Task: estimate the r2SCAN+rVV10 result for a surface Si atom (bonded to 3 N, and to C of the adsorbate; 0.5 Å above the adsorbate-free surface's top heavy atom) beside reacted ZnEt2 (split into C2H5Zn (on N) and C2H5 (on Si)) on bare β-Si<sub>3</sub>N<sub>4</sub> (10-10) surface (θ = 0.76 nm⁻²) (remark: other products may be lower).
Answer: shortest Si-N bond distance 1.71 angstrom, longest Si–N bond length 1.77 angstrom and distance from surface Si to the bonded C atom of the adsorbate 1.85 angstrom